Simulation summary

- Cu4Si2S4TeSe [Cm]: DFT (PBEsol) (remark: doubtful) one-third of the trace of the high-frequency dielectric tensor 10.54, orientationally averaged refractive index in the long-wavelength limit 3.246
- Cs2MgICl3 [Immm]: r2SCAN meta-GGA one-third of the trace of the high-frequency dielectric tensor 2.696, orientationally averaged refractive index in the long-wavelength limit 1.642
- CaSr3SO3 [Pm-3m]: DFT (PBEsol) one-third of the trace of the high-frequency dielectric tensor 4.340, orientationally averaged refractive index in the long-wavelength limit 2.083, birefringence Δn (n_e − n_o) 0.000
- Sr2OBr2 [Ibam]: r2SCAN meta-GGA one-third of the trace of the high-frequency dielectric tensor 3.196, orientationally averaged refractive index in the long-wavelength limit 1.788
- Al5As4Sb [Imm2]: DFT (PBEsol) (remark: doubtful) one-third of the trace of the high-frequency dielectric tensor 10.15, orientationally averaged refractive index in the long-wavelength limit 3.186
- Zn3MgO2S2 [C2]: DFT (PBEsol) one-third of the trace of the high-frequency dielectric tensor 5.328, orientationally averaged refractive index in the long-wavelength limit 2.308
- Mg4SiGeO8 [P3m1]: DFT-LDA one-third of the trace of the high-frequency dielectric tensor 2.973, orientationally averaged refractive index in the long-wavelength limit 1.724, birefringence Δn (n_e − n_o) 0.043
- CuSr2LiO4 [P4/mmm]: r2SCAN+D4 (remark: doubtful) one-third of the trace of the high-frequency dielectric tensor 4.566, orientationally averaged refractive index in the long-wavelength limit 2.137
- Sc2LaBiO6 [Cc]: r2SCAN meta-GGA one-third of the trace of the high-frequency dielectric tensor 5.002, orientationally averaged refractive index in the long-wavelength limit 2.237
- Na4Cl3Br [Pm-3m]: DFT-LDA one-third of the trace of the high-frequency dielectric tensor 2.689, orientationally averaged refractive index in the long-wavelength limit 1.640, birefringence Δn (n_e − n_o) 0.000
- TlRbTeSe4 [Cm], on the lattice of KTlTeSe4: r2SCAN meta-GGA (remark: doubtful) one-third of the trace of the high-frequency dielectric tensor 9.638, orientationally averaged refractive index in the long-wavelength limit 3.104
- BiYO4 [P2/c]: DFT (PBEsol) (remark: doubtful) one-third of the trace of the high-frequency dielectric tensor 6.645, orientationally averaged refractive index in the long-wavelength limit 2.578